DFT results

crystal	case	theory	remark	Em of the substitutional F–Rh vacancy pair along [1̄01] [eV]
F diffusion along the coincidence interface of Rh(111) with bcc Ta(110)	6:5 lattice match, 19.5° rotation, strains of -0.4% and -2.4% in Ta	DFT (r2SCAN)	this method missed its lab check; an idealized interface; metastable, as the host can rebuild around the defect; may depend on the cell's width	1.28